RPBE predicts that Zn$_{4}$TeSe$_{2}$O (space group P$\bar{4}$2m, tetragonal) (remark: doubtful: it includes the strain energy of another functional's geometry) has an alloy formation enthalpy from the P$\bar{4}$3m parent compounds Zn$_{4}$TeSe$_{3}$ and Zn$_{4}$TeO$_{3}$ of 55.62 meV/atom.